Calculated properties

r2SCAN+rVV10 gives Fr2NaScBr6 (#225) an average Bader volume of Fr of 42.5 Å³, an average Bader volume of Na of 9.1 Å³, an average Bader volume of Sc of 10.3 Å³ and an average Bader volume of Br of 38.7 Å³. DFT (r2SCAN) gives Mg14CrAl (P-6m2) a number of interstitial electrons per formula unit of 1.55. DFT (r2SCAN) predicts that CaMnAl4 (#51) has a magnetisation μ0M of 0.26 T and a DOS spin polarization at EF of -60 %. DFT (r2SCAN) gives Zr3PdPt2Zn2In (Amm2) an enthalpy of formation of -0.84 eV atom⁻¹.